{"compound": "ZrHgAs₂", "space_group": "P4̄m2", "method": "r²SCAN", "bulk modulus [GPa]": 61}
{"compound": "LuThPt₂", "space_group": "C2/m", "method": "r²SCAN", "net magnetic moment [μB/atom]": 0.00}
{"compound": "YAuPb", "space_group": "F4̄3m", "method": "r²SCAN", "density [g/cm³]": 10.43, "energy above competing phases [meV/atom]": -96, "cohesive energy [eV/atom]": 4.27, "states at Fermi level [per eV per atom]": 0.04}
{"compound": "YbLu₂Te₄", "space_group": "Cmmm", "method": "r²SCAN+rVV10", "density [g/cm³]": 7.88, "cohesive energy [eV/atom]": 4.62, "states at Fermi level [per eV per atom]": 0.661}